With r2SCAN meta-GGA, we obtain for the Rh-O pair (Rh on Cu's site and interstitial O) in Cu (Fm-3m, No. 225) (108-site cell, d_pair = 3.06 Å, 3 host neighbors in common, CN(O–Cu) = 6) a relaxation volume change ΔV_rel on pairing of -0.4 Å3, a maximum displacement d_max of the host atoms of 0.21 Å, a Bader charge on Rh of -0.41 e, a shortest Rh-Cu interatomic distance of 2.55 Å, an off-centre shift of rhodium relative to its lattice site of 0.02 Å and a Bader charge on O of -1.13 e.